Computed values

alpha-CF4 (C2/c) | BSE on r2SCAN | linear dichroism in F K-edge XAS: 7.42 Mb | energy of the first F K-edge peak below the conduction band minimum (BSE): 5.8 eV